DFT results

formula & case & functional & remark & isotropic component of the ⁹¹Zr hyperfine tensor [MHz] \\
\hline
baddeleyite (ZrO$_2$) & $\mathrm{Ge_{Zr}}$–$\mathrm{O_{i}}$ center, charge +1, spin 1/2, about C1 symmetry, nucleus: Zr with 8 O at 2.07 to 2.83 Å, 2.21 Å from the atom with the most spin & PBEsol on HSE06 geometries & the isotropic part is numerically unsure by about 3 MHz; the isotropic part lacks core polarization & -1.19 \\